Computed values

Q: What does DFT (r2SCAN) give for copper tungsten oxide (CuWO3) [P2/c]?
A: The density is 7.32 g/cm3, the decomposition energy ΔEd (compound minus competing phases) is 59 meV/atom, the crystal binding energy relative to isolated atoms is 5.87 eV per atom and the density of states at the Fermi level is 0.11 per eV per atom.

Task: estimate the DFT (r2SCAN) result for barium tetraborate [Pmn21].
Answer: density 4.56 g/cm3, decomposition energy ΔEd (compound minus competing phases) -12 meV/atom and crystal binding energy relative to isolated atoms 6.70 eV per atom
In the lab, BaB4O7 (monoclinic, P21/c) shows a density of 3.57 g/cm³ (single crystal).

Q: What does DFT (r2SCAN) give for barium hafnium rhenium nitride (Ba2HfReN5) [I4/mmm]?
A: The density is 7.83 g/cm3, the decomposition energy ΔEd (compound minus competing phases) is -53 meV/atom and the crystal binding energy relative to isolated atoms is 5.82 eV per atom.

Task: estimate the DFT (r2SCAN) result for Bi2CdO6 [Pnnm].
Answer: density 8.33 g/cm3, decomposition energy ΔEd (compound minus competing phases) 45 meV/atom, crystal binding energy relative to isolated atoms 3.50 eV per atom and density of states at the Fermi level 0.10 per eV per atom

Task: estimate the r2SCAN+rVV10 result for AlTiSe3 [Pm].
Answer: density 4.55 g/cm3, decomposition energy ΔEd (compound minus competing phases) 51 meV/atom and crystal binding energy relative to isolated atoms 4.49 eV per atom

Task: estimate the r2SCAN+rVV10 result for palladium indium selenide (PdIn2Se4) [C2/c].
Answer: density 6.28 g/cm3, decomposition energy ΔEd (compound minus competing phases) 54 meV/atom, crystal binding energy relative to isolated atoms 3.47 eV per atom and density of states at the Fermi level 0.24 per eV per atom

Q: What does r2SCAN+U give for strontium nickel oxide (Sr2NiO4) [R32]?
A: The density is 5.21 g/cm3, the decomposition energy ΔEd (compound minus competing phases) is 110 meV/atom and the density of states at the Fermi level is 0.40 per eV per atom.

Q: What does r2SCAN+D4 give for W4S9 [R3m]?
A: The density is 6.20 g/cm3 and the decomposition energy ΔEd (compound minus competing phases) is 118 meV/atom.

Q: What does r2SCAN+rVV10 give for cobalt carbide (CoC4) [Fmmm]?
A: The density is 4.62 g/cm3, the decomposition energy ΔEd (compound minus competing phases) is 282 meV/atom, the crystal binding energy relative to isolated atoms is 6.88 eV per atom and the density of states at the Fermi level is 0.12 per eV per atom.

Q: What does r2SCAN+rVV10 give for AlMoO3(PO4) [P21/c]?
A: The density is 3.21 g/cm3, the decomposition energy ΔEd (compound minus competing phases) is 44 meV/atom and the crystal binding energy relative to isolated atoms is 5.85 eV per atom.

Task: estimate the r2SCAN+rVV10 result for yttrium zirconium sulfide (Y2ZrS5) [Pmc21] (NSP calculation).
Answer: density 4.35 g/cm3 and crystal binding energy relative to isolated atoms 5.92 eV per atom

Q: What does DFT (r2SCAN) give for monazite-type yttrium(III) phosphate?
A: The density is 4.48 g/cm3, the decomposition energy ΔEd (compound minus competing phases) is 38 meV/atom and the crystal binding energy relative to isolated atoms is 6.41 eV per atom.
Experimentally, YPO4 (xenotime, I41/amd) has a density of 4.25 g/cm³.